## Ba3In2MoO9 [P-3m1]
r²SCAN results
valence-band hole effective mass within the ab plane: 2.0 m0

## La3SbS6 [Cmc21]
r2SCAN+rVV10 results
mh* along c: 1.9 m0
hole mass along the b-axis: 5.0 m0
effective hole mass parallel to a: 5.7 m0